formula	space group	functional	calculated bandgap [eV]	observed
Al3YTe6	P2/m, #10	hybrid DFT (HSE06)	1.5	-
dihafnium nitride	Pnnm, #58	DFT (r2SCAN)	0.0	-
Al2O3	Pm	hybrid DFT (HSE06)	4.7	Al2O3 (α (corundum), R-3c): band gap = 9.0 eV (approximate value)
SnGeTe2	Pm, #6	hybrid DFT (HSE06)	0.2	-